DFT results

crystal  symmetry  system  method  remark  result
chromium manganese gallium nitride (Cr2MnGaN)  Pmm2  -  r2SCAN+SOC  -  magneto-crystalline anisotropy energy density K_MCA 0.13 MJ/m³; E_MAE 0.017 meV per magnetic atom
ScTi4Co5 intermetallic  P4/mmm  -  r2SCAN+SOC  -  Sc orbital magnetic moment (spin quantization axis along c) -0.008 μB; Sc orbital moment for magnetization along the a axis -0.008 μB
rhombohedral LaAlO3  -  Hf–N complex (Hf_Al–N_O)  DFT-HSE06  Hf_Al–N_O(+5) is lower with its parts further apart; Hf_Al–N_O(+5) may not be converged; shallow levels aren't counted  most positive stable charge state 5 e
SrCrNiAs2  I-4m2  -  r2SCAN+SOC  -  magneto-crystalline anisotropy energy density K_MCA 0.27 MJ/m³; E_MAE 0.084 meV per magnetic atom; anisotropy field Ba 2.9 T; dimensionless magnetic hardness (κ) 2.46; upper limit of the energy product 11 kJ/m³
barium niobium oxide (Ba6Nb2O11)  P1  CB electrons  r2SCAN+SOC  -  S (900 K, doping 1e+18 cm⁻³) -743 μV/K; S (900 K, doping 1e+19 cm⁻³) -545 μV/K; S (900 K, doping 1e+20 cm⁻³) -347 μV/K; S (900 K, doping 1e+21 cm⁻³) -150 μV/K
VCr2 intermetallic  Cmcm  -  r2SCAN+SOC  -  magneto-crystalline anisotropy energy density K_MCA 0.020 MJ/m³; E_MAE 0.0016 meV per magnetic atom
CsAgIrF6  C2  -  DFT-r2SCAN  -  calculated band gap including spin-orbit coupling 0.72 eV
silver bismuth sulfide (AgBi3S5)  C2/m  p-type carriers  r2SCAN+SOC  The undoped crystal's own electrons and holes change the coefficient by 10 μV/K or more up to 10¹⁹ per cm³ at 600 K and up to 10²⁰ at 900 K, and the second set's often at heavier doping and lower temperature too. Those values, of which some even have their sign reversed, hang on the gap, and on giving electrons and holes the same relaxation time. r2SCAN usually makes a gap too narrow  S (600 K, doping 1e+18 cm⁻³) -2 μV/K